| Formula | Space group | Functional | DMC cohesive energy [eV per atom] |
|---|---|---|---|
| kesterite ZnAg2SiSe4 | - | diffusion Monte Carlo on cohesion (with LDA's fixed nodes) | 3.15 |
| Cs2Ge2SiO7 | Cc | diffusion Monte Carlo on cohesion (with LDA's fixed nodes) | 5.07 |